Simulation summary

La2Si2O7(011)/SrTiO3(110) heterojunction; r²SCAN+rVV10 with HSE06 band edges; valence offset (film less substrate) 0.157 eV; conduction offset (film less substrate) 3.77 eV
AgAlO2(10-10)/CaCl2(010) heterojunction; r²SCAN+rVV10 with HSE06 band edges; valence offset (film less substrate) 0.589 eV; conduction offset (film less substrate) -3.58 eV
CdF2(111)/TiO2(110) (P4_2/mnm) heterojunction, lattice match 2; r²SCAN+rVV10 with HSE06 band edges; valence offset (film less substrate) -1.51 eV; conduction offset (film less substrate) 0.341 eV
Li3N(10-10)/cubic ZnS(110) heterojunction; r²SCAN+rVV10 with HSE06 band edges; valence offset (film less substrate) 2.43 eV; conduction offset (film less substrate) 1.03 eV